[DFT (PBEsol)] IrMn (P4/mmm), +1% biaxial strain in the (001) plane: DOS near E_F (about ±0.4 eV) = 0.989 states/eV per atom, maximum spin magnetic moment on a single atom = 2.128 μB, orbital part of the moment on the most strongly magnetic element = 0.064 μB, strain energy per atom = 3.233 meV atom⁻¹, direction-averaged in-plane stress σ_ip (positive for tension) = 3.927 GPa
[r2SCAN+SOC] Hf3Pd4Si4 (Immm), on the lattice of Nb3Pd4Si4 (remark: doubtful: the average over energy may be far from the value at the Fermi level itself, and can even change the other way): DOS near E_F (about ±0.4 eV) = 0.299 states/eV per atom